Simulation summary

SnSrP(100) (P4/nmm), d$_{slab}$ = 8.6 Å | GGA-PBEsol | surface formation energy 0.77 J/m²
ScMgGe$_{2}$(010) (Amm2), d$_{slab}$ = 4.0 Å | GGA-PBE (remark: doubtful: it includes the strain energy of another functional's geometry) | surface formation energy 1.19 J/m²
AlN(10$\bar{1}$0), d$_{slab}$ = 16.3 Å | MACE-MPA-0 (machine-learned potential) | surface formation energy 2.01 J/m²
GaAs(110), d$_{slab}$ = 4.0 Å | GGA-PBEsol | surface formation energy 0.56 J/m² [experiment: surface energy = 0.86 J/m² (zinc-blende, (110) face)]
Ga$_{2}$NP(11$\bar{2}$0) (P3m1), d$_{slab}$ = 3.5 Å | PET-OMAD-S (machine-learned potential) | surface formation energy 0.41 J/m²
Ir(001), d$_{slab}$ = 13.4 Å | GGA-PBEsol | surface formation energy 3.41 J/m²
Sb$_{4}$Se$_{3}$Te$_{3}$(010) (C2/m), d$_{slab}$ = 4.2 Å | GGA-PBE | surface formation energy 0.11 J/m²
Ag(111), d$_{slab}$ = 7.2 Å | MACE-MPA-0 (machine-learned potential) | surface formation energy 0.70 J/m² [experiment: Ag (Fm-3m): mean surface energy = 1.14 J/m² (crystal-vapor)]
NbPS (Immm), (001) surface, 18.0 Å film | MACE-MPA-0 (machine-learned potential) | surface formation energy 1.54 J/m²
Na$_{2}$S(110) (Fm$\bar{3}$m), d$_{slab}$ = 20.3 Å | GGA-PBE (remark: doubtful: it includes the strain energy of another functional's geometry) | surface formation energy 0.39 J/m²
GeSc$_{2}$SeTe$_{3}$(010) (Imm2), d$_{slab}$ = 8.8 Å | GGA-PBEsol (remark: doubtful: it includes the strain energy of another functional's geometry) | surface formation energy 0.42 J/m²
B$_{2}$NP(11$\bar{2}$0) (R3m), d$_{slab}$ = 8.7 Å | GGA-PBEsol (remark: doubtful: it includes the strain energy of another functional's geometry) | surface formation energy 0.63 J/m²